Calculated properties

We ran HSE06 on a neutral O monovacancy (V_{O}) (site 2 of 4) in ordered LaTa₀.₅Nb₀.₅O₄ (C2, No. 5) (24-atom supercell, referenced to the pure elements) and found that its formation energy is 5.91 eV.

When a neutral Ge vacancy (site 4 of 8) in Ge2Si (Cm) (72-atom cell, Ge-rich) is calculated with r2SCAN (remark: doubtful), the formation energy is 2.97 eV.

When a neutral B monovacancy (V_{B}) (site 3 of 8) in Co₇NiB₈ (Pm, No. 6) (32-atom supercell, referenced to the pure elements) is calculated with r2SCAN, the formation energy is 1.18 eV.

When a neutral Ba vacancy (site 2 of 2) in Ba3MgFe2O9 (P-3m1) (30-atom cell, from the pure elements) is calculated with r²SCAN+rVV10, the formation energy is 9.90 eV.

When a neutral Mg-on-Sn antisite in MgGaSnN3 (Cc) (36-atom cell, from the pure elements) is calculated with MS-B86bl (remark: doubtful: it includes the strain energy of another functional's geometry), the formation energy is 1.58 eV.

When a neutral Au monovacancy (V_{Au}) in ScNi₂Au (P4/mmm, No. 123) (32-atom supercell, referenced to the pure elements) is calculated with MS0 (remark: doubtful: it includes the strain energy of another functional's geometry), the formation energy is 2.50 eV.

We ran r2SCAN on neutral antisite Zr on the Y sublattice (Zr_{Y}) in Y₂ZrO₅ (C2/c, No. 15) (32-atom supercell, referenced to the pure elements) and found that its formation energy is 2.23 eV.

We ran MACE-MPA-0 (machine-learned potential) on a neutral O monovacancy (V_{O}) (site 2 of 2) in Cd₂HfSnO₆ (R3, No. 146) (30-atom supercell, referenced to the pure elements) (remark: doubtful: a label or description may not fit the structure that was computed) and found that its formation energy is 4.06 eV.

When a neutral Ga monovacancy (V_{Ga}) in Ti₆CuGa₂ (P6̄2m, No. 189) (27-atom supercell, referenced to the pure elements) is calculated with HSE06 (remark: doubtful: it includes the strain energy of another functional's geometry), the formation energy is 3.13 eV.

We ran r²SCAN+SOC on the neutral Zr self-interstitial (Zrᵢ) in HfZrSnN (P6̄m2, No. 187) (32-atom supercell, referenced to the pure elements) (remark: doubtful: it includes the strain energy of another functional's geometry) and found that its formation energy is 5.51 eV.

We ran PBEsol on a neutral Al monovacancy (V_{Al}) in YAu₂Al₃ (P6/mmm, No. 191) (54-atom supercell, referenced to the pure elements) (remark: doubtful) and found that its formation energy is 0.82 eV.

We ran PET-MAD-S 1.6 (machine-learned potential) on a neutral Sn monovacancy (V_{Sn}) (site 2 of 2) in Ba₂Sn₃S₈ (C2/m, No. 12) (26-atom supercell, referenced to the pure elements) and found that its formation energy is 2.41 eV.

When a neutral O interstitial (Oᵢ) in ordered Sc₀.₁₂₅Ga₀.₅Al₀.₃₇₅N (Cm, No. 8) (32-atom supercell, referenced to the pure elements) is calculated with MACE-MPA-0 (machine-learned potential), the formation energy is 0.35 eV.

When a neutral Lu monovacancy (V_{Lu}) in LuBiO₄ (C2/c, No. 15) (24-atom supercell, referenced to the pure elements) is calculated with MACE-MPA-0 (machine-learned potential), the formation energy is 13.76 eV.

We ran mBEEF on a neutral O interstitial in MgAgSe2O6 (C2/m) (30-atom cell, from the pure elements) (remark: doubtful: it includes the strain energy of another functional's geometry) and found that its formation energy is -0.49 eV.

When a neutral Ga monovacancy (V_{Ga}) (9-fold site) in BaMg₆Ga₄ (P6̄m2, No. 187) (33-atom supercell, referenced to the pure elements) is calculated with PBEsol, the formation energy is 1.39 eV.